DFT results

* *SiClOH → *SiOH + *Cl on t-MoSi2(112) (tetragonal phase, Si-terminated): harmonic transition-state theory on rev-vdW-DF2 (remark: this method missed its lab check on barriers) log10 of the forward rate constant in s⁻¹ (200 °C) 9.5, log10 of the forward rate constant in s⁻¹ (300 °C) 10.2, log10 of the forward rate constant in s⁻¹ (400 °C) 10.6
* the reaction NH2N* → NHN* + H* on Ru(10-15): harmonic transition-state theory on RPBE//rev-vdW-DF2 log10 of the forward rate constant in s⁻¹ (200 °C) 6.8, log10 of the forward rate constant in s⁻¹ (300 °C) 7.9, log10 of the forward rate constant in s⁻¹ (400 °C) 8.7, log10 of the backward rate constant in s⁻¹ (300 °C, per site at unit coverages) -0.4
* ring opening of cyclic C6* to a C6* chain on the Al-terminated Al3Ta(110) surface, chain-C6: a chain of bare carbon atoms, ring-C6: a ring of bare carbon atoms: harmonic transition-state theory on r²SCAN+rVV10//rev-vdW-DF2 (remark: the same calculation in rev-vdW-DF2 missed its lab check on barriers; the surface itself rearranges) log10 of the forward rate constant in s⁻¹ (200 °C) 8.4, log10 of the forward rate constant in s⁻¹ (300 °C) 9.4, log10 of the forward rate constant in s⁻¹ (400 °C) 10.1, log10 of the backward rate constant in s⁻¹ (300 °C) -2.3
* surface reaction COH_ads → OH_ads + C_ads over Mo(110): harmonic transition-state theory on r²SCAN+rVV10//rev-vdW-DF2 (remark: the same calculation in rev-vdW-DF2 missed its lab check on barriers) log10 of the forward rate constant in s⁻¹ (200 °C) 4.7, log10 of the forward rate constant in s⁻¹ (300 °C) 6.0, log10 of the forward rate constant in s⁻¹ (400 °C) 7.0, log10 of the backward rate constant in s⁻¹ (300 °C, per site at unit coverages) -7.7